First-principles data

With DFT-PBE, we obtain for AlLaO$_{6}$ScY in R3, no. 146 a harmonic mean of the directional hole effective masses of 1.923 m0, a G$_{VRH}$ of 61.03 GPa, a modulus of elasticity (Hill average) of 156.9 GPa, an elastic stiffness c11 of 241.6 GPa and an elastic stiffness c12 of 98.71 GPa.
Calculations on GeMg$_{2}$O$_{6}$Sn in R3, no. 146 with DFT-PBE yield a harmonic mean of the directional hole effective masses of 1.921 m0.
Calculations on GeO$_{8}$Si$_{2}$Sn in Pm, no. 6 with TPSS yield a harmonic mean of the directional hole effective masses of 1.383 m0.
Calculations on aluminum niobate in Imm2, no. 44 (+2% equibiaxial strain in (001)) with DFT-PBE (remark: doubtful) yield a harmonic mean of the directional hole effective masses of 1.714 m0.
With DFT-PBEsol, we obtain for GeHfP$_{4}$Sn$_{2}$ in Cm, no. 8 a harmonic mean of the directional hole effective masses of 0.602 m0.
With DFT-PBEsol, we obtain for Ga$_{2}$InO$_{6}$Sc in R3, no. 146 (remark: doubtful) a harmonic mean of the directional hole effective masses of 1.905 m0.
Calculations on GaO$_{3}$Y in C2/m, no. 12 with DFT (LDA) (remark: doubtful) yield a harmonic mean of the directional hole effective masses of 1.860 m0.
Calculations on Mg4SnZnO6 in P2/m with PBEsol+D3(BJ) yield a harmonic mean of the directional hole effective masses of 1.722 m0.
Calculations on MgO$_{8}$Ta$_{2}$Zr in Cm, no. 8 (+2% equibiaxial strain in (001)) with DFT-PBE (remark: doubtful) yield a harmonic mean of the directional hole effective masses of 1.349 m0.
With DFT-PBE, we obtain for Ba$_{2}$BiO$_{6}$Ta in Pmm2, no. 25 (+3% uniaxial strain parallel to [001]) (remark: doubtful) a harmonic mean of the directional hole effective masses of 1.114 m0.
In experiments on unstrained Bi2Te3 (R-3m), the hole mass is 0.2 m_e (300 K). Calculations on Bi2Te3 in R-3m (-0.75% biaxial strain in the (0001) plane) with optB86b-vdW (remark: doubtful: the gap is so narrow that the bands may be inverted) yield a harmonic mean of the directional hole effective masses of 0.057 m0.
Calculations on GaIn$_{2}$P$_{3}$ in Imm2, no. 44 (under uniaxial strain of +1.5% in the [100] direction, other dimensions fixed) with DFT (LDA) yield a harmonic mean of the directional hole effective masses of 0.146 m0, a strain energy of 2.030 meV atom⁻¹ and a longitudinal stress in uniaxial tension (+) or compression (−) of 1.943 GPa.
Calculations on monoclinic HfO2 in P21/c (+2.4% biaxial strain in the (001) plane) with DFT-PBEsol (remark: doubtful) yield a harmonic mean of the directional hole effective masses of 2.507 m0 and a strain energy of 16.71 meV atom⁻¹.
Calculations on alpha-lead(II) oxide with GLLB-SC (remark: doubtful) yield a harmonic mean of the directional hole effective masses of 2.953 m0.
Calculations on BaCl$_{2}$F$_{2}$Sr in Imma, no. 74 (-0.75% uniaxial strain parallel to [001]) with DFT-PBE yield a harmonic mean of the directional hole effective masses of 1.531 m0, a strain energy of 0.176 meV atom⁻¹ and a longitudinal stress in uniaxial tension (+) or compression (−) of -0.261 GPa.
Calculations on CdLi$_{2}$Nb$_{2}$O$_{7}$ in I4/mmm, no. 139 with DFT-PBE (remark: doubtful) yield a harmonic mean of the directional hole effective masses of 2.254 m0.
With GFN1-xTB (tight binding), we obtain for AsB$_{3}$P$_{2}$ in I$\bar{4}$m2, no. 119 (-1% uniaxial strain parallel to [100]) a harmonic mean of the directional hole effective masses of 0.235 m0, a strain energy of 1.281 meV atom⁻¹ and a longitudinal stress in uniaxial tension (+) or compression (−) of -3.357 GPa.
Calculations on Rb2PbGeO4 in C2 with mBJ yield a harmonic mean of the directional hole effective masses of 3.583 m0.
With rev-vdW-DF2, we obtain for MgO$_{2}$Sn in P4/nmm, no. 129 a harmonic mean of the directional hole effective masses of 1.102 m0.
With AM05, we obtain for HLiO$_{6}$V$_{2}$ in R3, no. 146 a harmonic mean of the directional hole effective masses of 2.482 m0.
With DFT-PBE, we obtain for a sheet of WSSe (+2% biaxial strain in its plane) a harmonic mean of the directional hole effective masses of 2.054 m0, a strain energy of 11.62 meV atom⁻¹ and an average in-plane stress (tensile positive) of 2.968 N/m.
Calculations on Ge$_{2}$SbScSe$_{5}$ in P3m1, no. 156 with rVV10 (remark: doubtful) yield a harmonic mean of the directional hole effective masses of 0.763 m0.
Calculations on LaLuO$_{7}$Si$_{2}$ in C2, no. 5 (applied [100]–[010] shear of +6.75%) with DFT (r2SCAN) (remark: doubtful) yield a harmonic mean of the directional hole effective masses of 1.995 m0.
With DFT (r2SCAN), we obtain for ZnSiO3 in Ibam a harmonic mean of the directional hole effective masses of 1.631 m0.